r2SCAN meta-GGA gives the Ag_i defect in orthorhombic S1 Ti2 in Pnnm a change of the cell's net moment with one Ag atom added of 0.00 μB.